Simulation summary

We ran transition-state theory with Eckart tunneling on ωB97M-V//ωB97X-D3(BJ) on the gas-phase reaction Zn(CH3)2 + HI → Zn(CH3)I + CH4 (remark: this method missed its lab check on rates) and found that its log10 of the per-collision reaction probability at 100 °C in the high-pressure limit is -8.4, its log10 of the per-collision reaction probability at 200 °C in the high-pressure limit is -7.3, its log10 of the per-collision reaction probability at 300 °C in the high-pressure limit is -6.6 and its log10 of the per-collision reaction probability at 400 °C in the high-pressure limit is -6.0.
When the wet chemical oxidation of the Si-Si bond in silicon (cluster model Si(SiH3)2(OH)-SiH3) by aqueous HO2⁻ (1 further explicit water, etchant at 1 mol/L, multistep oxidation) is calculated with DLPNO-CCSD(T)/CBS//B3LYP-D4 plus ωB97M-V/SMD solvation (remark: this method missed its lab check; with so few waters the separated reactants lie too high, so the etchant seems too reactive), the ΔG of the reactant complex vs. separated reactants (25 °C) is -14.1 kJ mol⁻¹, the Gibbs free energy of the first transition state (Si-O bond formation) relative to the separated reactants at 25 °C is 16.8 kJ mol⁻¹, the Gibbs free energy of the intermediate (adduct) relative to the separated reactants at 25 °C is -4.3 kJ mol⁻¹ and the G(product complex) − G(separated reactants) at 25 °C is -548.8 kJ mol⁻¹.
When La-doped monoclinic ZrO2 (P21/c) with La on 18.8% of cation sites and charge-compensating vacancies on 4.69% of O sites (stress-free, one quasi-random Zr26La6O61 cell) is calculated with r²SCAN+rVV10 (remark: not checked against measurements), the VRH bulk modulus is 149 GPa and the shear modulus (Voigt–Reuss–Hill average) is 70 GPa.
When CsCl-type RhAl(110) roughened by a two-layer-high mound of about one monolayer of its own atoms (100 Å² surface cell) is calculated with r²SCAN (remark: not checked against measurements; a wider cell would probably scatter more), the share of surface-reflected electrons that conserve k∥ is 0.67 and the fraction of electrons reflected into a different band is 0.24.
We ran HSE on B-substituted wurtzite AlN (8.33% cation-site substitution) (stress-free, one quasi-random Al44B4N48 cell) (remark: the same calculation in r2SCAN+rVV10 missed its lab check) and found that its thickness-extensional coupling factor squared, k_t² is 5.9 %.
When the loss of Cl from Al(CH3CH(CH2)CH3)3Cl* to form Al(CH3CH(CH2)CH3)3* + Cl* on the NiAl(110) facet with a mixed aluminum–nickel top layer is calculated with rev-vdW-DF2 (remark: this method puts whole depositions too far uphill), the Δ_rE for separately adsorbed species is -0.06 eV.
We ran r²SCAN on tungsten replacing indium (W_In) in InGaZnO4 in P2/m, monoclinic (Ga and Zn ordered in rows, charge +3, on the In site with 6 O at 2.15 to 2.21 Å) (remark: such values missed their lab check) and found that its O 1s core-electron binding energy shift ΔCEBE referenced to defect-free bulk (initial-state model, mean of 2 atoms at a distance of 3.4 Å from the defect centre) is 0.85 eV.
We ran HSE06 ΔSCF on a Si atom (bonded to 3 O at 1.61 to 1.63 Å and 1 Si at 2.35 Å; 0.5 Å into the Si from the interface) in a stack of SiO2 on Si(001) under 1.5% biaxial tension (remark: atoms' shifts narrowly missed their lab check; one small model of the interface; the frozen core made Si's shifts 12% too large in test molecules) and found that its Si 2p chemical shift from the average binding energy in the bulk-like region of the elemental Si is 2.14 eV.
When the gas-phase ligand-exchange reaction GeCl4 + Al(C2H5)3 → GeCl3CH2CH3 + Al(C2H5)2Cl is calculated with ωB97X-D3(BJ), the ΔS of reaction at 1 bar and 298 K is 16.5 J/(mol K) and the ZPE contribution to the enthalpy of reaction is 5.5 kJ mol⁻¹.
When H2O/Ru(10-15) is calculated with rev-vdW-DF2, the zero-point energy change on adsorption (ΔZPE) is 0.07 eV, the adsorbate net charge from Bader charge analysis is 0.02 e, the work function change upon adsorption at one adsorbate per 1.35 nm² is -0.11 eV and the highest harmonic wavenumber of the adsorbate is 3504 cm⁻¹.
When an O atom (bonded to 1 In, 1 Ga and 2 Zn at 1.89 to 2.25 Å) in amorphous multicomponent oxide with In, Ga and Zn cations in a mole ratio of 1:3:2 (defect-free, quenched sample 7) is calculated with HSE06 on r²SCAN geometries (remark: such values missed their lab check; a learned potential made the glass), the C_Q (e²qQ/h) of ¹⁷O is 1.84 MHz.
We ran transition-state theory on rev-vdW-DF2//r²SCAN+rVV10 on Mo(CO)6 adsorbed on a full inhibitor layer of acetic acid (bound by AcOH + OH* → C2H3O2* + H2O; 5.4 per nm²), less one molecule per cell, on amorphous Al2O3 with 7.2×10¹⁴ OH/cm² (1.11 nm² cell, gas at 10 Pa) (remark: not checked against measurements; one patch of a glass that a learned potential made; the reference layer relaxed to a lower form; the slab has a lower form; with estimated vibrations) and found that its log10 of the fractional coverage of physisorbed or chemisorbed intact molecules in equilibrium with the gas at 250 °C, not counting reactions is -8.0.